Computed values

r2SCAN+rVV10 predicts that MgHgZn2Se4 in I-42m has a hydrogenic donor ionization energy ED of 16.7 meV, an effective Bohr radius of a hydrogenic donor of 40.2 Å and a static permittivity εs in the screened Coulomb potential of a point charge of 10.7.

r²SCAN predicts that CrSi15(CN2)8N16 in P1 has a formation enthalpy of -0.73 eV/atom.

LDA predicts that Hf8GeTe7Se32 in C2/m has a mass per unit volume of 6.92 g/cm3, an energy above the lowest-energy combination of other phases of 67 meV atom⁻¹ and a total density of states (TDOS) at EF of 0.04 per eV per atom.

r²SCAN gives K2Hf3Se6 in P-31m a mass per unit volume of 6.02 g/cm3, an energy above the lowest-energy combination of other phases of 15 meV atom⁻¹, a cohesive energy per atom of 4.82 eV/atom and a total density of states (TDOS) at EF of 0.36 per eV per atom.

r²SCAN gives the (112) CuAu-I InAlAs2 surface an ionization potential (IP) of 5.39 eV.

LDA gives Pt5Te4 in P21/c a G of 40 GPa and a Young's modulus of 110 GPa.

r²SCAN gives an isolated Ru solute atom in Ta3W in Immm a solution energy of Ru relative to its pure element of -1.31 eV, a ruthenium solution energy E_sol at saturation of 0.01 eV and a Ru-induced volume change per dopant atom of -3.1 Å^3.

LDA predicts that InHf4N3 in P6_3/mmc has a G of 125 GPa and a Young's modulus of 313 GPa.

r²SCAN predicts that the (21-30) surface of KAg2In3 in P6/mmm has a γ_surf of 0.47 J m-2.

HSE06+D3 predicts that GeSb2Te4 in R3m has a V/N of 29.6 A^3/atom.

In experiments on V6O13 (C2/m), the density is 3.9 g/cm³ (monoclinic). HSE06 predicts that V6O13 in C2/m has a mass per unit volume of 3.95 g/cm3 and an energy above the lowest-energy combination of other phases of 30 meV atom⁻¹.

the study of adsorption in HSE06+D4 (starting from r2SCAN's structures) gives the (211) YCu4Ge2 surface in P4_2/mnm a hydrogen adsorption energy E_ads at the HSE06-D4 level of -0.46 eV, a HSE06-D4 adsorption energy of CO of -0.83 eV and a hydrogen adsorption energy minus CO adsorption energy from HSE06 with the D4 dispersion correction of 0.38 eV.